DFT results

Si, aluminum substitutional next to interstitial chromium, charge +1, spin 2, about Cs symmetry, nucleus: Si with 3 Si at 2.34 to 2.39 Å, 1 Al at 2.47 Å and 1 Cr at 2.75 Å, 2.75 Å from the atom with the most spin by r²SCAN on HSE06 geometries (remark: the isotropic part lacks core polarization) => Fermi-contact hyperfine coupling a for silicon-29 -2.25 MHz, anisotropic part b of the silicon-29 hyperfine interaction (where A∥ = a + 2b) -2.44 MHz